compound & system & theory & remark & infrared intensity (per cell, field normal to the surface) [km/mol] \\
\hline
amorphous SiO2 with 4.1 OH per nm² & band of the antisymmetric Si-O stretch of O bonded to two Si (the lower in wavenumber of 2 such; one mode per cell) at the reacting site after the step O-H* + O-SiH3* → (O)2SiH2* + H2 (earlier: SiH3(NiPr2) binds at O-H and loses NiPr2 as HNiPr2), 1.5 nm² cell & DFT (PBEsol) & not checked against measurements; one small patch, and a learned potential made the glass; the product may have lower forms & 38 \\
otherwise H-covered Si(110) & band of the rock of SbH2 bonded to Si (one mode per cell) at the reacting site after the step SbH3(g) → SbH2* + H* (at two bonded surface atoms (bare Si and bare Si)), 1.3 nm² cell & r²SCAN+rVV10 & not checked against measurements; this method's intensities are noisy on Si and Ge, and weak ones by twofold or more; the product may have lower forms & 1.2 \\